Simulation summary

clean NiSi(010) facet (space group No. 62 in the Pnma setting, shortest lattice vector b), reaction SiMe3(NMe2) → SiMe3* + NMe2* (SiMe3(NMe2) = (dimethylamino)trimethylsilane), surface cell area 1.13 nm², p = 10 Pa | transition-state theory on rev-vdW-DF2//r2SCAN+rVV10 (remark: this method missed its lab check on sticking probabilities; the slab has a lower form) | log10 of the rate constant from the adsorbed state in s⁻¹ at 250 °C: 2.9
Si4O5N2 on Si(001), N atom (bonded to 3 Si at 1.74 to 1.79 Å; 2.6 Å from the defect's centre; 0.3 Å into the amorphous Si4O5N2 from the interface) at an O vacancy (charge 0; 2.7 Å into the amorphous Si4O5N2 from the interface) in a stack | r2SCAN ΔSCF on HSE06 geometries (remark: atoms' shifts narrowly missed their lab check; one small model of the interface) | E_B − ⟨E_B⟩ for N 1s (average taken inside the amorphous Si4O5N2 without the defect): -0.69 eV
gas-phase ion-pair formation e⁻ + SnMe(SiH3) → Sn(SiH3)⁺ + CH3⁻ + e⁻ | r2SCAN-D4//ωB97X-D3(BJ) (remark: not checked against measurements) | E_th (thermochemical, 0 K): 9.48 eV
reaction Zn(C2H5)(acac)* → Zn(acac)* + C2H5* on Ru(0001), acac: acetylacetonate | r2SCAN+rVV10//rev-vdW-DF2 (remark: this method puts whole depositions too far uphill) | ΔE of reaction with adsorbates at infinite separation: -0.36 eV
Fe adatom on a free-standing GaS monolayer containing a single top-layer S vacancy, adsorbed from below | r2SCAN+rVV10 (remark: this method missed its lab check) | height relative to the layer mid-plane (negative below): -3.27 Å
Cl-covered Si(100)-p(2×1) with all dimers doubly occupied (one Cl per dimer Si), Cl atom (bonded to Si of the surface; Cl-surface Si 2.08 Å) of reacted Cl2 (split into 2 × Cl (on Si)), coverage 0.85 × 10¹⁴ cm⁻² | r2SCAN ΔSCF on r2SCAN+rVV10 geometries (remark: other products may be lower) | chlorine 2p3/2 ionisation energy referred to the adsorbate-free surface's vacuum level after calibration against a single measured line: 204.41 eV
reaction Mo(CH2CHCHCH2)3(g) + 3/2 (CH3)2NNH2(g) → Mo(s) + 3/2 CH3NCH2(g) + 21/4 C2H4(g) + 3/2 HCN(g) | RPBE//rev-vdW-DF2 (remark: this method missed its lab check, putting depositions too far uphill) | reaction energy (electronic): 0.76 eV | ΔG at 200 °C with each gas at 1 bar: -4.53 eV | ΔG at 300 °C with each gas at 1 bar: -5.52 eV | ΔG at 400 °C with each gas at 1 bar: -6.51 eV
Sb(SH) → Sb + SH (gas phase) | ωB97M-V//ωB97X-D3(BJ) (remark: not checked against measurements) | bond dissociation energy D_0: 2.39 eV
the gas-phase dissociative ionization e⁻ + SeOF4 → SeF4⁺ + O + 2 e⁻ | r2SCAN-D4//ωB97X-D3(BJ) (remark: not checked against measurements) | E_th (thermochemical, 0 K): 14.14 eV
a 3-atom Al cluster on bare β-Si3N4(0001), lowest heaped or upright form | r2SCAN+rVV10 (remark: the surface is metastable, as it has a lower form) | closest Al···Al contact within the cluster: 2.47 Å | nearest-neighbor distance to a surface N atom: 1.84 Å | cluster net spin magnetic moment from Hirshfeld analysis: 0.9 Bohr magnetons | metal–support adhesion energy of the whole cluster, with the free cluster held in its adsorbed shape (positive if bound): 7.58 eV
methyl-terminated OSG (SiCOH) with Me/Si ≈ 0.33 (Si30C10O55H30 cell), one H2O molecule, at the bottleneck of one simulation cell, centered 0.85 Å from the nearest atom of the unperturbed glass, shortest guest–host contact H···O 1.95 Å | rev-vdW-DF2 on r2SCAN+rVV10 geometries (remark: not checked against measurements; the glass is a bond-switching model; a lower path may be missing) | activation energy for permeation, from the gas phase to the top of the easiest path through the glass: 0.10 eV | E_a for diffusion (highest transition state on the easiest route through the glass vs. the most stable site): 0.55 eV
wurtzite Al0.75Sc0.25N alloyed with Ga at 25% of the cation sites, σ = 0, single SQS configuration, Al24Sc12Ga12N48 | hybrid DFT (HSE06) (remark: this method missed its lab check) | calculated band gap E_g (counting any defect levels): 4.6 eV
HfSiO4 [I41/amd], Y on Hf's site, charge -1 | DFT (r2SCAN) (remark: such values missed their lab check; the frozen core may make Si's shifts 10 to 20% too large) | initial-state Si 2p core-level binding-energy shift relative to the perfect crystal, averaged over 2 atoms 3.0 Å from the defect center: -0.48 eV | initial-state Si 2p core-level binding energy shift relative to the pristine crystal for an atom 3.7 Å from the defect center: -0.44 eV
amorphous indium gallium zinc oxide with an atomic ratio of In:Ga:Zn = 1:1:2, Zn atom (bonded to 4 O; to 3 O without the defect; 3.30 Å from the defect) at an O vacancy (charge +2; the missing O was bonded to 2 Ga and 1 Zn; nearest metals Ga at 1.7 Å, Zn at 1.9 Å, Ga at 1.9 Å, Zn at 3.3 Å and In at 3.3 Å) | DFT (r2SCAN) (remark: such values missed their lab check; a learned potential made the glass; the structure isn't a minimum in HSE06; includes a lasting rearrangement of the glass) | ⁶⁷Zn quadrupole coupling C_Q (eQV_zz/h): 11.1 MHz | electric-field-gradient (EFG) asymmetry η: 0.38
the reaction HI* + O* → OH* + I* on Al-terminated Al3Ti(110) | harmonic transition-state theory on RPBE//rev-vdW-DF2 | common logarithm of the rate constant of the forward reaction in s⁻¹ per site, at 200 °C and unit coverages: 12.6 | common logarithm of the rate constant of the forward reaction in s⁻¹ per site, at 300 °C and unit coverages: 12.6 | common logarithm of the rate constant of the forward reaction in s⁻¹ per site, at 400 °C and unit coverages: 12.6 | log10 of the backward rate constant in site⁻¹ s⁻¹ at 300 °C and unit coverages: 6.7
gaseous SnCl4(SMe2), name: tetrachloro(dimethyl sulfide)tin | ωB97M-V without VV10//ωB97X-D3(BJ) (remark: not checked against measurements) | average static electronic dipole polarizability: 21.1 Å3
threefold-coordinated Si atom bonded to two Si and one O, close to the HfSiO4/Si(001) interface, 0.7 Å into the Si from interface 1, the upper (001) face of Si against HfSiO4, total charge 0, reaction: Si• + H2 → Si-H + H | r2SCAN+rVV10 (remark: one path at one site in one model; the released atom ends up bonded, not free; the products have a lower arrangement; the same calculation in HSE06 missed its lab check) | final-state energy relative to the isolated neutral dangling bond and gas-phase H2: -0.06 eV
uncovered Rh(111) surface, reaction H2O → OH* + H* (dissociative adsorption), 0.99 nm² simulation cell | transition-state theory on r2SCAN+rVV10 (remark: this method missed its lab check on barriers; r2SCAN+rVV10's magnetism here may be an artefact) | log₁₀ of the rate of crossing the barrier from the gas, per free site, in s⁻¹, at p = 1 Torr and T = 100 °C: 0.0 | log₁₀ of the rate of crossing the barrier from the gas, per free site, in s⁻¹, at p = 1 Torr and T = 200 °C: 0.6 | log₁₀ of the rate of crossing the barrier from the gas, per free site, in s⁻¹, at p = 1 Torr and T = 300 °C: 1.0 | log₁₀ of the rate of crossing the barrier from the gas, per free site, in s⁻¹, at p = 1 Torr and T = 400 °C: 1.3 | log10 k (s⁻¹) for barrier crossing from the adsorbed state, 100 °C: 1.9 | log10 k (s⁻¹) for barrier crossing from the adsorbed state, 200 °C: 4.1
the reaction Sc(CH3NCH2)* → Sc* + CH3NCH2* on Al/Sc-terminated Al3Sc(111) | harmonic transition-state theory on optB88-vdW//rev-vdW-DF2 (remark: the same calculation in rev-vdW-DF2 missed its lab check on barriers; the saddle is mainly another motion than the bond's breaking) | log₁₀ of the forward rate constant k_f (s⁻¹) at 200 °C: 2.4 | log₁₀ of the forward rate constant k_f (s⁻¹) at 300 °C: 4.2 | log₁₀ of the forward rate constant k_f (s⁻¹) at 400 °C: 5.4 | log10 of the backward rate constant in site⁻¹ s⁻¹ at 300 °C and unit coverages: 8.5
amorphous InGaZnO4 with a low mass density of 4.75 g cm⁻³, Zn atom (bonded to 4 O; 3.53 Å from the defect) at an O vacancy (charge +2; the missing O was bonded to 1 In, 1 Ga and 1 Zn; nearest metals In at 2.3 Å, Zn at 2.4 Å, Ga at 2.7 Å, Zn at 2.9 Å and Zn at 3.5 Å) | DFT (r2SCAN) (remark: not checked against measurements; a learned potential made the glass; includes a lasting rearrangement of the glass; without the cell's charged background, about 0.2 eV higher per unit of positive charge; with the core hole its sign may differ) | Zn 1s XPS binding energy shift (initial-state approximation) referenced to the mean of all Zn sites in the defect-free film: 0.45 eV | initial-state chemical shift of the Zn 1s XPS binding energy from the same atom's defect-free value: -0.08 eV
a regular Si-Si bond near the interface of SiO2 on Si0.75Ge0.25(001) strained to Si, 1.6 Å into the Si0.75Ge0.25 from interface 1, total charge +1, reaction: Si-H-Si → Si-Si + H on a nearby anion | HISS (remark: one path at one site in one model; not checked against measurements) | energy barrier from the initial state to the transition state: 1.73 eV
perovskite SrTiO3 with 1 Zr for Ti in 4 formula units, (111) film at -2% biaxial strain, space group P1 | r2SCAN+rVV10 (remark: not checked against measurements; for one orientation of the dopants) | maximum displacement of oxygen atoms from their ideal sites: 0.42 Å
gas-phase dissociative ionization e⁻ + SiBr(OMe)2 → Si(OMe)2 + Br⁺ + 2 e⁻ | r2SCAN-D4//ωB97X-D3(BJ) (remark: not checked against measurements) | E_th (thermochemical, 0 K): 14.20 eV
a parallel bilayer of MoSe2 sliding from AbA BcB to AbA CaC stacking, at +2% biaxial strain, sites lettered from the bottom, anions in capitals | rev-vdW-DF2 (remark: not checked against measurements) | in-plane lattice parameter a constrained to the monolayer value with the stated strain applied: 3.360 Å | change in the potential step ΔV = V(vacuum above) − V(vacuum below): 124.9 mV | switchable out-of-plane polarization P_2D (half the absolute change in dipole per area): 0.553 pC/m | 2D elastic tensor component C11 of one layer: 99.3 N/m | 2D elastic tensor component C12 of one layer: 22.4 N/m